First-principles data

[DFT (PBEsol)] In2CuNi in P2/m: ΔHf = -0.1 eV atom⁻¹
[vdW-DF] Zr2PbBaO6 in Pmm2, +3% biaxial strain in the (001) plane: atomic volume = 16 Å3/atom